DFT results

LiNbCl6 (space group R-3), -2.4% uniaxial strain along [0001], other dimensions held
functional: PBEsol
direction-averaged hole mass m_h (harmonic mean): 0.907 m_e
energy difference ΔE with respect to the unstrained lattice: 3.000 meV atom⁻¹
σ (uniaxial, tension positive): -1.115 GPa

MoSeTe (space group R3m), +1.5% [11̄00]/[0001] shear strain
functional: LDA
direction-averaged hole mass m_h (harmonic mean): 1.058 m_e

Cs₂Sn₂Cl₃Br₃ (space group Pmmm)
functional: PBE
direction-averaged hole mass m_h (harmonic mean): 0.078 m_e
energy relative to the P4̄m2 ordering: -2.982 meV atom⁻¹

Pb₃ZrTi₂O₉ (space group Cmm2), +4.5% [010]/[100] shear strain
functional: PBE+U
remark: doubtful
direction-averaged hole mass m_h (harmonic mean): 0.617 m_e

NaSrIn₃P₄ (space group P4̄3m)
functional: PBE
remark: doubtful: the gap is so narrow that the bands may be inverted
direction-averaged hole mass m_h (harmonic mean): 0.161 m_e

Ga₂AlPAs₂ (space group Cm), ε_biax = +2% in the (001) plane
functional: PBEsol
direction-averaged hole mass m_h (harmonic mean): 0.152 m_e
energy difference ΔE with respect to the unstrained lattice: 7.131 meV atom⁻¹
direction-averaged in-plane stress σ_ip (positive for tension): 2.631 GPa

CdBe₄S₄Te (space group R3m)
functional: PBE
direction-averaged hole mass m_h (harmonic mean): 0.349 m_e

Al₅PAs₄ (space group R3m), ε_biax = +1% in the (0001) plane
functional: PBEsol
direction-averaged hole mass m_h (harmonic mean): 0.285 m_e
energy difference ΔE with respect to the unstrained lattice: 2.183 meV atom⁻¹
direction-averaged in-plane stress σ_ip (positive for tension): 1.586 GPa

Sn₂GeSiO₈ (space group Cmm2)
functional: LDA
direction-averaged hole mass m_h (harmonic mean): 1.478 m_e

GeSi₃O₈ (space group C2), +1% biaxial strain in (001), no Poisson relaxation
functional: PBEsol
direction-averaged hole mass m_h (harmonic mean): 2.262 m_e

MgZn₄O₅ (space group Cm), +2% biaxial strain in (100), no Poisson relaxation
functional: AM05
direction-averaged hole mass m_h (harmonic mean): 0.552 m_e

CdHgZn3Te5 (space group Cm), +1% uniaxial strain along [001]
functional: PBEsol
direction-averaged hole mass m_h (harmonic mean): 0.121 m_e
energy difference ΔE with respect to the unstrained lattice: 0.305 meV atom⁻¹
σ (uniaxial, tension positive): 0.344 GPa

MnSiCO (space group Cm), -0.75% biaxial strain in the (001) plane
functional: PBE
direction-averaged hole mass m_h (harmonic mean): 1.190 m_e
highest spin magnetic moment among all atomic sites: 4.036 μB
energy difference ΔE with respect to the unstrained lattice: 1.471 meV atom⁻¹
direction-averaged in-plane stress σ_ip (positive for tension): -2.618 GPa

MgTaNbO₆ (space group P4̄2₁m), ε_biax = -1.5% in the (100) plane
functional: r²SCAN
direction-averaged hole mass m_h (harmonic mean): 2.203 m_e

Cd4HgZnS6 (space group Cm), at 1 GPa
functional: LDA
direction-averaged hole mass m_h (harmonic mean): 0.201 m_e

LiBaLaTeO₆ (space group F4̄3m), at 4 gigapascals
functional: r²SCAN
remark: doubtful
direction-averaged hole mass m_h (harmonic mean): 1.276 m_e